## As-for-Ga substitution near the interface of Al2O3 with As-terminated In0.5Ga0.5As(001), 5.5 Å into the In0.5Ga0.5As from its upper (001) interface with Al2O3, arsenic-terminated (interface 1)
TASK results
remark: one site in one model; shallow levels aren't counted
thermodynamically stable charge state for EF at the In0.5Ga0.5As valence band maximum: 1 e
q (EF at In0.5Ga0.5As CBM): 0.00 e

## clean monoclinic HfO2(-111) surface, one impact of a neutral 50 eV Ar atom, incident 55° off normal, on a line 1.49 Å from O 0.6 Å below the top and 0.70 Å from Hf 0.9 Å below the top, slab at 0 K
r²SCAN molecular dynamics results
remark: not checked against measurements; one trajectory, not a mean
number of original slab bonds still broken between the remaining atoms after relaxation: 4
number of bonds formed anew between the slab's remaining atoms, relaxed structure: 4

## interstitial H near the interface of amorphous Al2O3 on SnO(001), 0.4 Å into the amorphous Al2O3 from interface 1, bonded to 1 O at charge +1, bonded to 1 Sn at charge -1, Fermi level at the VBM of SnO, against H2 molecules
HISS results
remark: one site in one model; not checked against measurements
defect formation energy E_f for q = +1: -0.39 eV

## polar Pca2₁ phase of Hf0.25Zr0.75O2 with 6.25 cat.% Gd and compensating vacancies on 1.56% of O sites, unstressed, one Zr23Hf7Gd2O63 SQS, uniform polarization inversion, SA-type oxygen displacement across the cation planes, Pbcm structure on the path
r²SCAN+rVV10 results
remark: this method missed its lab check; real films switch at far lower fields
ideal coercive field from the steepest point of the switching energy profile, forward: 16.0 MV/cm
intrinsic coercive field from the maximum slope of the switching path, backward: 15.1 MV/cm

## Cl/Cu(111) with 9.1 Cl per nm² added to the bare surface, one impact of a neutral 35 eV Ar atom, 0° incidence, aimed 0.1 Å from the midpoint of the widest opening between the uppermost atoms, line of flight 0.09 Å from a Cu atom lying 0.5 Å beneath the top and 1.39 Å from another Cu atom lying 2.5 Å beneath the top, T_slab = 0 K, depths below the topmost host atom (negative above)
r²SCAN molecular dynamics results
remark: one trajectory, not a mean
projectile kinetic energy at 38.1 fs: 3.31 eV
projectile kinetic energy at 54.5 fs: 3.77 eV
projectile kinetic energy at 69.4 fs: 3.97 eV
projectile kinetic energy at 84.1 fs: 4.13 eV
projectile kinetic energy at 98.6 fs: 4.17 eV
projectile kinetic energy at 113.1 fs: 4.16 eV

## clean rutile TiO2(110) slab, ordered monolayer of the phosphonic acid C18H39O3P (R-PO(OH)2 → RPO3H* + H*, R = octadecyl, H* on a surface anion), coverage 3.49 molecules nm⁻², 2 per surface cell
BEEF-vdW on rev-vdW-DF2 geometries results
remark: not checked against measurements; sensitive to the slab's thickness; protons moved, so the layer isn't quite the equation's product
average reaction energy per adsorbate (uncoated surface and gas as reference, negative = favourable): -2.95 eV

## dissociation of SiBrCl3* into SiBrCl2* and Cl* on the Si-terminated HfSi(210) surface (lattice parameters b < c < a)
optB88-vdW//rev-vdW-DF2 results
remark: not checked against measurements
ΔE_rxn (species adsorbed separately): -2.31 eV

## wurtzite gallium mononitride, Fe_Ga–Be_i center, charge +2, spin 5/2, about Cs symmetry, nucleus: N with 1 Fe at 1.95 Å and 3 Ga at 1.95 to 1.96 Å, 1.95 Å from the atom with the most spin, mean of 2 alike
r²SCAN on HSE06 geometries results
remark: in a test radical the isotropic part was over 25% off the all-electron value
¹⁴N isotropic hyperfine coupling constant: 6.17 MHz
dipolar hyperfine coupling T of ¹⁴N (A∥ = A_iso + 2T): 1.08 MHz

## 2H-tungsten(IV) selenide (P63/mmc), Re_W–H_i center, 2H polytype, at the measured lattice, charge 0, C2v symmetry, local vibrational mode: the 3rd highest of 3, a bend or wag of H across its bonds to W and W
r2SCAN results
kinetic energy distribution (KED) fraction for the H atom in the defect: 0.99
vibration angle of the defect's H atom with respect to the c-axis: 0 deg

## Si dangling bond (backed by two O and one Si) with added Br near the interface of SiO2 on Si(110), in the amorphous SiO2, 1.4 Å away from interface 1
HSE06 results
remark: one site in one model; the site was built around H, so may be tight; a lower structure may be missing; not checked against measurements
energy of the passivation reaction with respect to free Br2 molecules, for a Fermi level at the center of the Si bandgap (negative values exothermic): -1.96 eV
reaction energy for passivation by HBr with release of 1/2 H2 (EF at Si mid-gap, negative = exothermic): -1.41 eV

## hydroxylated rutile SnO2(110) with 4.7 on-top OH and 4.7 bridging OH per square nanometre, reaction O-ZnEt* + H2O → O-Zn(OH)* + C2H6 (co-reactant's ligand exchange; following O-H* + ZnEt2 → O-ZnEt* + C2H6; the grafted Zn is bonded to one O and one OH of the surface), periodic surface cell, 1.29 nm²
RPBE//r²SCAN+rVV10 results
remark: not checked against measurements; sensitive to the slab's thickness
binding energy before reaction (negative if bound): -0.27 eV
reaction energy from separated reactants to separated products, best site found: -0.45 eV

## hydroxylated α-cristobalite SiO2(101) (single silanols, 4.9 OH/nm²), reaction O-H* + AlH3(NEtMe2) → O-AlH2(NEtMe2)* + H2 (first ligand exchange), slab area 1.63 nm² per cell
RPBE//r²SCAN+rVV10 results
remark: not checked against measurements
initial-state adsorption energy ΔE_ads (negative if energetically favourable): -0.13 eV
ΔE_rxn (separated reactants → separated products): -1.33 eV
reaction energy ΔE from non-interacting reactants to adsorbed products, desorption not included: -1.31 eV
desorption energy of the gaseous byproduct: -0.01 eV

## 2H-CdS (P6₃mc) with Ga substituting for 1.39% of the Cd, 2.8×10²⁰ cm⁻³, periodically arranged neutral impurities, cell dimensions from r2SCAN+rVV10 for the undoped crystal, no spin-orbit interaction
TASK on r²SCAN geometries results
remark: not checked against measurements
free-electron-to-donor ratio n/ND: 1

## cubic W (wolfram) (Im-3m), Ar–vacancy complex, Ar with 14 W in its coordination shell, energy to create the vacancy included, uptake from Ar gas
r2SCAN results
remark: not checked against measurements
E_sol (no ZPE): 10.04 eV
dissolution energy including zero-point vibrational energy: 10.07 eV

## amorphous mixed oxide of indium, gallium and zinc in the atomic proportions 5:1:3, H atom (neighbours In at 1.79 Å (which has 5 O), Zn at 1.84 Å (3 O); nearest O at 2.46 and 2.52 Å) at an O vacancy with one H 3.0 Å away (charge -1; as H on metal; the missing O was bonded to 1 Ga and 2 Zn; the metals nearest to the vacant site are Ga at 1.6 Å, Zn at 1.7 Å, Zn at 2.0 Å, Zn at 3.0 Å and Zn at 3.2 Å)
HSE06 on r²SCAN geometries results
remark: such values missed their lab check, which had only other elements; a learned potential made the glass; it may ionize in a larger cell; metals trap two of the electrons, and in HSE06 such forms are almost never as stable as charge +1
²H quadrupole coupling constant C_Q: 0.046 MHz
ηQ: 0.62

## amorphous HfO2 on amorphous InGaZn4O7, O atom (bonded to 1 Ga at 1.88 Å, 1 In at 2.13 Å and 1 Hf at 2.15 Å; bonded to the added Hf; 3.3 Å into the amorphous InGaZn4O7 from the interface) at Hf on Zn's site with added H (charge +3; 3.5 Å into the amorphous InGaZn4O7 from the interface) in a stack
PBEsol ΔSCF on HSE06 geometries results
remark: atoms' shifts narrowly missed their lab check; one small model of the interface; includes a wider rearrangement of the stack
XPS binding-energy shift of O 1s from the same atom's defect-free value: 0.40 eV
O 1s core-level shift in the initial-state approximation, with respect to the same atom in the absence of the defect: 0.40 eV
ΔEB^final(O 1s), screening term only, vs. the same atom without the defect: 0.00 eV

## reactant complex of the gas-phase abstraction Ru(C6H6)(chd) + Br → Ru(cyclo[CH2CHCHCHCHCH])(C6H6) + HBr, doublet; chd: 1,3-cyclohexadiene
ωB97X-D3(BJ) results
entropy change from the isolated reactants at 298 K and 1 bar: -99.1 J/(mol K)
r(Ru–Br) for the extra bond linking the two reactants: 2.45 angstrom
Ru-Br MBO (additional reactant–reactant bond): 0.81
q_Hirshfeld (first reactant fragment): 0.38 e
net spin population (α − β) on the first reactant moiety: 0.93

## amorphous mixed oxide of indium, gallium and zinc in the atomic proportions 1:3:2, O atom (bonded to 1 In, 1 Ga and 1 Zn; 3.26 Å from the defect) at an O vacancy holding two H (charge 0; as two H on metals; the missing O was bonded to 2 Ga and 2 Zn; nearest metals Zn at 1.9 Å, Ga at 2.0 Å, Ga at 2.1 Å, Zn at 2.4 Å and Zn at 3.4 Å)
HSE06 on r²SCAN geometries results
remark: such values missed their lab check; a learned potential made the glass
¹⁷O quadrupolar coupling constant C_Q: 6.88 MHz

## diamond cubic Si (Fd-3m), interstitial F next to interstitial O, net spin 1 μB at charge 0 and 0 μB at charge -1, in a metastable form at charge 0
HISS results
remark: one charge is never the lowest (negative U); from an extrapolated curve; such values missed their lab check
reorganization energy in charge state 0, from the optimized geometry of charge state -1: 0.46 eV
Huang–Rhys factor S for relaxation in charge state 0 from the geometry of charge state -1: 17

## Sr-Ta co-doped m-Hf0.5Zr0.5O2 (P21/c), 3.12 cat% Sr and 6.25 cat% Ta, σ = 0, single SQS configuration, Zr15Hf14Ta2SrO64
LDA results
mean static dielectric constant at fixed strain: 19.1
lowest principal static dielectric constant at constant strain: 15.3
intermediate principal value of the clamped static dielectric tensor: 20.0
largest principal static εr at constant strain: 22.0

## bare (10-10) facet of hexagonal wurtzite ZnO, C atom (in C2H6N; bonded to 3 H and N; one of 2 alike) of the adsorbed product of the step ZrCp(NMe2)3 → Zr(C5H5)(NMe2)2* + NMe2*, θ = 0.75 nm⁻²
r²SCAN ΔSCF on r²SCAN+rVV10 geometries results
remark: not checked against measurements; the product may have lower forms
ΔBE(C 1s) relative to C bound to 3 H and N in CpZr(NMe2)3 vapor: -0.70 eV
initial-state part of the C 1s shift (relative to C bonded to 3 H and N in gaseous ZrCp(NMe2)3): 0.38 eV
ΔEFS(C 1s) relative to C bonded to 3 H and N in gaseous CpZr(NMe2)3: -1.08 eV

## *SiH(CH3)3 → *Si(CH3)3 + *H on Ir(111) predosed with chlorine to 7.8 atoms nm⁻², cell cross-section 1.03 nm^2
optB88-vdW//rev-vdW-DF2 results
remark: the same calculation in rev-vdW-DF2 missed its lab check on clean surfaces' barriers; the search may have missed a lower arrangement of the layer; any barrier to entering the layer is left out
transition-state energy referenced to the vapour-phase reactant: -0.03 eV

## Ge(110) whose top Ge atoms each carry one H, after 1.5 O per nm² have adsorbed, 1.36 nm^2 surface supercell
r²SCAN+rVV10 results
remark: this method missed its lab check on level shifts
shift of the vacuum level from the unmodified surface, relative to the potential deep in the slab: 0.27 eV

## β-Si3N4(0001) with 6.0 NH2 and 6.0 NH per nm², C atom (in C8H20N3W; bonded to 3 H and C; one of 6 alike) of the adsorbed product of the step N-W(NtBu)2(NMe2)* + NH3 → N-W(NtBu)2(NH2)* + HNMe2 (earlier: W(NtBu)2(NMe2)2 binds at N-H and loses NMe2 as HNMe2), coverage 0.67 per nm²
PBEsol ΔSCF on r²SCAN+rVV10 geometries results
remark: its lab check passed, but had no case like this; the product may have lower forms
BE(C 1s) relative to E_vac of the surface prior to adsorption (single-line experimental calibration): 288.95 eV